According to DFT-r2SCAN, Mg on the Si site neighboring interstitial H in alpha-quartz SiO2 (#154) (charge -1, C1 symmetry, local vibrational mode: the 2nd highest of 3, a bend or wag of H across its bond to O, in a phonon gap) (remark: its lab check passed, but had no case like this) has a ν_harm of 1016 cm-1 and a harmonic mode frequency ω (72-site supercell, Brillouin zone sampled at one point) of 1025 cm-1.
At the DFT-PBEsol level, the band of the Si-H stretch of SiH bonded to three Si (4 modes per cell) at the reacting site before the step Si-H* + MoO2Cl2 → Si-MoO2Cl* + HCl on H-passivated Si(111) surface with one H bonded to each top-layer Si (1.2 nm² cell) shows an intensity-weighted band centre (harmonic) of 2089 cm-1.
According to HSE06 at r2SCAN's lattice, Al on the Hf site neighboring interstitial H in ferroelectric orthorhombic HfO2 (charge -2, C1 symmetry, local vibrational mode: the highest of 3) has a harmonic mode frequency ω (96-site supercell, Brillouin zone sampled at one point) of 1530 cm-1.
At the rev-vdW-DF2 level, the band of the antisymmetric deformation of CH3 bonded to Si (4 modes per cell) at the reacting site after the step N-H* + SiMe2(NMe2)2 → N-SiMe2(NMe2)* + HNMe2 on β-Si3N4(0001) (NH2: 6.0 nm⁻², NH: 6.0 nm⁻²) (1.5 nm² cell) (remark: such values missed their lab check in r2SCAN+rVV10; the product may have lower forms) shows an intensity-weighted band centre (harmonic) of 1412 cm-1.